Task: estimate the r2SCAN+U and HSE06 result for Mg₂FeTa₂O₈ [C2/c].
Answer: static dielectric constant 13.9

Task: estimate the r2SCAN+U and HSE06 result for tavorite LiFe(SO4)F [P-1].
Answer: static dielectric constant 6.8